First-principles data

Calculations on neutral Mo on the Nb site in Ta-Nb-Mo compound Ta₂NbMo₃ (No. 123) (24-atom supercell) with N12 yield a density of states within about 0.4 eV of the Fermi level of 0.698 states/eV per atom.
With PBEsol, we obtain for a (100) slab of F2 Fe2 O1 Se2 Sr2 (No. 139) (slab thickness = 4.0 Å) a largest spin moment on one atom of 3.194 μB.
Calculations on a (010) slab of bismuth niobate (BiNbO₄) (No. 15) (slab thickness = 16.8 Å) with HSE06 yield a surface energy of 0.76 J/m2.
Calculations on I at the Te position (next to 3 Ge and 3 Sc) in a sheet of Ge1 Sc1 Te3 (site fraction 1/12) with PET-OMAD-S (machine-learned potential) yield a substitution energy of -0.79 eV.
Calculations on ZrCo2P2 (P-3m1) with PBEsol yield a density of states within about 0.2 eV of the Fermi level of 0.829 states/eV per atom, a shear modulus (Hill average) of 86.52 GPa, a Young's modulus (Hill average) of 225.7 GPa, an elastic constant C11 of 296.1 GPa, an elastic constant C12 of 139.7 GPa and an elastic constant C13 of 140.3 GPa.
Calculations on Rh substituting for Si in zinc-blende SiGe (F-43m) (1 in 16) with HLE16 yield a net spin moment of the cell of 1.003 μB and a largest spin moment on one atom of 0.258 μB.
Calculations on Ni at the Au position in Ba-Au compound Ba₂Au (No. 141) (site fraction 1/8) with HSE06 yield a substitution energy of 1.65 eV.
With TM, we obtain for a (010) slab of cesium rubidium palladium selenide CsRbPdSe₂ (No. 44) (slab thickness = 15.2 Å) an electron affinity of 3.23 eV.
Calculations on a (110) slab of Mo-Cu compound MoCu₄ (No. 139) (slab thickness = 3.6 Å) with HSE06 yield a calculated band gap of 0.00 eV.
With r²SCAN+rVV10, we obtain for Cu substituting for Ru (next to 4 Al, 6 Ru and 4 Ta) in TaRu5Al4 (P4/mmm) (1 in 20) a density of states within about 0.4 eV of the Fermi level of 0.503 states/eV per atom.
Calculations on the neutral Ni vacancy (site 4 of 4) in Rh-Ni-Cu-Al compound RhNi₄CuAl₆ (No. 38) (24-site supercell, all Δμ = 0 relative to the elemental phases) with r²SCAN-L (remark: doubtful: it includes the strain energy of another functional's geometry) yield a formation energy of 1.14 eV.
With HISS, we obtain for Cd at the Ni position (site 2 of 2) in Mg1 Ni2 O6 Sb1 (No. 146) (site fraction 1/8) a net spin moment of the cell of 10 μB and a largest spin moment on one atom of 1.711 μB.